DFT results

Crystal; Space group; Method; Result
monoclinic C12H10N4O2; P21/c, #14; r2SCAN+rVV10; "m*_h,b 4.6 m_0; hole eff. mass (2° from c) 15 m_0; hole mass 2° off the bc-plane normal 18 m_0"
tetragonal Ba2HfS4; I4/mmm, #139; r2SCAN+rVV10; "hole effective mass in the ab plane 1.7 m_0; m_h* along c 0.56 m_0"
monoclinic HfPN3; C2/c, #15; r²SCAN; "hole eff. mass (17° from c) 0.74 m_0; m*_h,b 1.7 m_0; hole mass 17° off the bc-plane normal 4.5 m_0"
rhombohedral AgMgF3; R-3, #148; r²SCAN; "hole effective mass in the ab plane 8.7 m_0; m_h* along c 4.7 m_0"